Compound, Symmetry, Case, Method, Result
Mg₂CdSe₃, Cc, "Mg 2p core level, reference: magnesium, in space group 194", DFT-r2SCAN, E_B measured from E_VBM 49.23 eV; core-level shift -0.27 eV; initial-state contribution to the core-level shift -1.60 eV; final-state screening contribution to the chemical shift 1.34 eV
BaTi4O9, Pmmn, "Ba 3d core level, reference: barium, in space group 229", DFT-r2SCAN, E_B measured from E_VBM 778.61 eV; core-level shift -1.89 eV; initial-state contribution to the core-level shift -3.80 eV; final-state screening contribution to the chemical shift 1.91 eV
In₇AlAs₈, F4̄3m, "As 3d core level, reference: arsenic, in space group 166", DFT-r2SCAN, E_B measured from E_VBM 40.14 eV; core-level shift -1.56 eV; initial-state contribution to the core-level shift -1.77 eV; final-state screening contribution to the chemical shift 0.21 eV
HfTiO₄ (hafnium titanate), P1̄, "Hf 4f core level, reference: hafnium, in space group 194", DFT-r2SCAN, E_B measured from E_VBM 14.15 eV; core-level shift -0.05 eV; initial-state contribution to the core-level shift -1.84 eV; final-state screening contribution to the chemical shift 1.79 eV
NbVO₄, I4₁md, O 1s core level, r²SCAN+U, E_B measured from E_VBM 529.36 eV
Bi2O2S, Pnnm, "S 2p core level, reference: 2H-TaS2, in space group 194", DFT-r2SCAN, E_B measured from E_VBM 159.52 eV; core-level shift -1.29 eV; initial-state contribution to the core-level shift -1.39 eV; final-state screening contribution to the chemical shift 0.10 eV
GaAlO₃, R32, Al 2p3/2 core level, DFT-HSE06, E_B measured from E_VBM 70.89 eV
sanbornite (barium disilicate), -, "O 1s core level, reference: IrO2, in space group 136", DFT-r2SCAN, E_B measured from E_VBM 529.21 eV; core-level shift -0.79 eV; initial-state contribution to the core-level shift -3.72 eV; final-state screening contribution to the chemical shift 2.93 eV